Computed values

[DFT-HSE06] tetragonal Zn4VTi [#123] (remark: doubtful: it includes the strain energy of another functional's geometry): formation energy = -0.08 eV/atom
[MACE-MPA-0 (machine-learned potential)] monoclinic CdMg5Se6 [#12]: formation energy = -1.11 eV/atom
[DFT-PBEsol] orthorhombic GaZnIrFe2RuTi2 [#24]: formation energy = -0.45 eV/atom
[MS0] Y3Sn7 [Cmmm] (remark: doubtful: it includes the strain energy of another functional's geometry): formation energy = -0.65 eV/atom
[DFT-HSE06] tetragonal CaKAs [#129]: formation energy = -0.95 eV/atom
[r2SCAN+rVV10] trigonal TaZr2SiC4 [#156]: formation energy = -0.17 eV/atom
[GAM] tetragonal Ni4Zr3As2Sb2 [#121]: formation energy = -0.32 eV/atom
[vdW-DF2] orthorhombic FeSi2 [#64]: formation energy = -0.09 eV/atom; vs expt.: formation enthalpy = -0.28 eV/atom (β-lebeauite, 298 K)
[r2SCAN+SOC] tetragonal PdMoTa2 [#123]: formation energy = -0.21 eV/atom
[r2SCAN+D3(BJ)] monoclinic AgBrCl [#8], isolated sheet, layer count 1: formation energy = -0.43 eV/atom
[PET-OMat-S (machine-learned potential)] hexagonal GaFeU [#189]: formation energy = -0.23 eV/atom
[DFT-r2SCAN] tetragonal Ni4Rh [#87]: formation energy = 0.00 eV/atom